Sn2Ag3Au3 [#38] | vdW-DF-cx (remark: doubtful) | density of electronic states g(E) within roughly 0.2 eV on either side of the Fermi level 0.308 states/eV per atom
TiMo3N4 [P2/m], +1.6% biaxial strain in the (001) plane, other dimensions held | PBEsol | density of electronic states g(E) within roughly 0.2 eV on either side of the Fermi level 0.428 states/eV per atom | energy relative to the unstrained structure 11.47 meV/atom | average in-plane stress (σ_xx + σ_yy)/2 (tensile > 0) 12.00 GPa
In3Al3P4As2 [Cm], +1.6% biaxial strain in the (010) plane | PET-OMat-S+D3(BJ) (machine-learned potential) | cell volume per atom 24.1 Å³/atom
ordered Mg0.5Zn0.5O [#166], (0001) biaxial strain, ε = -4.5% | SevenNet-0 (machine-learned potential) | energy relative to the unstrained structure 42.30 meV/atom | average in-plane stress (σ_xx + σ_yy)/2 (tensile > 0) -16.48 GPa